First-principles data

Within r²SCAN, AgCd (#71) is found to have a density of 9.40 g/cm³, a signed distance to the hull of all other phases (positive above) of 77 meV per atom, an atomization energy per atom of 1.96 eV/atom and a density of states at the Fermi level of 0.28 per eV per atom. Cs3GaTe3 (#189) was studied in HSE06, where its calculated min. direct gap equals 2.83 eV. CsMnSbAs (I4/mmm) was studied in r²SCAN, where its formation energy equals -0.51 eV/atom. SrLuCuSe3 (#63) was studied in HSE06, where its calculated band gap equals 1.90 eV. beta-SrNH was studied in r²SCAN, where its calculated band gap equals 2.32 eV. DyPt2AlSi (#129) was studied in PBE (remark: 4f moments left out), where its net magnetic moment μ equals 0.00 μB/atom. Within HSE06, TeOF2 (#4) is found to have a calculated band gap of 5.53 eV. Within r²SCAN, ZrP2 (Pnma) is found to have a shear modulus of 85 GPa and an elastic modulus of 209 GPa. Cu4Au3 (#166) was studied in r²SCAN, where its net magnetic moment μ equals 0.00 μB/atom. Within PBE, Ruddlesden-Popper Sr2TiO4 (I4/mmm) is found to have a shear modulus of 74.5 GPa and an elastic modulus of 187 GPa. Within r²SCAN, Cu2SbTe (#14) is found to have a density of 6.57 g/cm³, a signed distance to the hull of all other phases (positive above) of 26 meV per atom, an atomization energy per atom of 3.19 eV/atom and a density of states at the Fermi level of 0.142 per eV per atom. CeZnSi (#194) was studied in r²SCAN, where its volume per atom equals 21.5 Å^3/atom. Within the learned potential PET-OMATPES, at its own relaxed structure and not DFT's, Cs2NaMnF6 (C2) is found to have a volume after relaxation with a machine learning potential of 18.08 Å^3/atom, an E_f (MLIP energies, MLIP-relaxed geometries) of -2.965 eV/atom and a machine-learned force field energy above the hull of competing phases at MLFF-optimised geometries of 68 meV per atom. La2Bi (#139) was studied in r²SCAN, where its maximum local magnetic moment equals 0.28 Bohr magnetons, its spontaneous magnetization equals 0.11 T, its magnitude of the spin polarisation P at the Fermi energy equals 14 % and its energy of the lowest non-ferromagnetic order relative to the ferromagnetic state equals 6 meV per magnetic atom. RbGeH3 (#11) was studied in r²SCAN+rVV10, where its volume per atom equals 18.1 Å^3/atom. Within r²SCAN, Li3Ni3CoO8 (#166) is found to have a volume per atom of 8.7 Å^3/atom.